Within SevenNet-0 (machine-learned potential), the (100) surface of LuZnSn2 (P4/nmm) (6.4 Å film) is found to have a surface energy γ of 0.74 J/m2.